Calculated properties

Calculations on the (100) face of SrPtAuSn2 in P4/nmm (4.7 Å thick) with HSE06 yield a calculated electronic band gap of 0.00 eV. Calculations on an atomically thin sheet of TiP2O6F2 in P-3m1 (1 monolayer) with LDA yield a calculated electronic band gap of 2.44 eV. Calculations on BaSr3O8 in Pmm2 with HSE06 yield a calculated electronic band gap of 4.19 eV. Calculations on the (110) face of BSi2As in I-42d (7.2 Å thick) with PBEsol+D3(BJ) yield a calculated electronic band gap of 0.00 eV. Calculations on a (110)-oriented film of Fe2PtAu (thickness ≈ 8 Å, Cu substituted for the outermost Au) with r2SCAN yield a calculated electronic band gap of 0.00 eV. Calculations on KCN5O2 in Cc with HSE06 yield a calculated electronic band gap of 4.33 eV. Calculations on LaRhGa4Ge2 in P4/mmm with PBEsol yield a calculated electronic band gap of 0.00 eV. With HSE06, we obtain for the (010) face of Y2Rh2In in Immm (8.7 Å thick) a calculated electronic band gap of 0.00 eV. Calculations on Mg2GeO4 in Pbam with HSE06 yield a calculated electronic band gap of 5.41 eV. Measurements on Mg2GeO4 (spinel, Fd-3m) find an optical gap of 5.1 eV (film, spectroscopic ellipsometry). Calculations on the (010) face of Pd3Ge in Pnma (11.6 Å thick) with HSE06 yield a calculated electronic band gap of 0.00 eV. Calculations on YTlSeTe in P-6m2 with HSEsol yield a calculated electronic band gap of 1.36 eV. With SOGGA, we obtain for the (11-20) face of BaZrPd2Sb2 in P-3m1 (9.1 Å thick) a calculated electronic band gap of 0.00 eV. Calculations on the (001) surface of CaNiGa2 in Cmcm (10.3 Å film) with HSE06 yield a calculated electronic band gap of 0.00 eV. With HSE06, we obtain for Li6TaNbO8 in Pm a calculated electronic band gap of 7.13 eV. With HSE06+D3(BJ), we obtain for VSe2H in R3m a calculated electronic band gap of 1.36 eV. Calculations on a (001) film of CaNiIn2 (about 8 Å thick) with LDA yield a calculated electronic band gap of 0.00 eV.